Calculations on the (010) surface of CuGeNO in Pmc21 (20.2 Å film) with rev-vdW-DF2 yield a VBM depth below vacuum of 5.68 eV. With PBEsol+U, we obtain for the (11-20) surface of InZnVF6 in P312 (5.3 Å film) a CBM depth below vacuum of 2.99 eV.